H interstitial near the Ge(001) interface with HfO₂, 0.2 Å into the Ge from interface 1, the upper (001) face of Ge against HfO2, bonded to 1 O at charge +1, bonded to 1 O at charge -1
functional: HSE06
remark: one site in one model; one charge is only metastable; includes a wider rearrangement of the stack; its rebonding leaves an atom further out short of a bond; this method missed its lab check
thermodynamic transition level ε(+1/0) relative to the Ge valence band maximum: 3.13 eV
separation of the Ge conduction-band bottom from the +1/0 charge-state transition level, E_CBM − ε: -2.46 eV
thermodynamic charge-state transition energy (+1/0) measured from the valence band top of amorphous HfO₂: 5.01 eV
depth of the (+1/0) defect level below the conduction band edge of amorphous HfO₂: 0.54 eV

a regular Ge-Ge bond with added NH near the interface of nitrided GeO2 on Ge(001), 1.1 Å into the Ge from interface 2
functional: r2SCAN
remark: one site in one model; one charge is only metastable; a lower structure may be missing; a nearby site is lower; a lower state of another sort isn't counted; its rebonding leaves an atom further out short of a bond; the same calculation in HSE06 missed its lab check
thermodynamic transition level ε(+2/+1) relative to the Ge valence band maximum: -0.01 eV

interstitial H near the interface of pseudomorphic Ge on Si(001), 4.1 Å into Si from interface 1, 2 Si bonds at q = +1, 1 Si bonds at q = -1
functional: HISS
remark: one site in one model; a metastable level in HSE06; its depth differs with its charge; the same calculation in HSE06 missed its lab check
thermodynamic transition level ε(+1/0) relative to the Ge valence band maximum: 0.18 eV